Calculated properties

Al16As15BS48 (Cm, monoclinic) by optB86b-vdW → magnetic moment per atom 0.00 μB/atom
Heusler Co2GaV, (211) facet by r2SCAN → WF 4.22 eV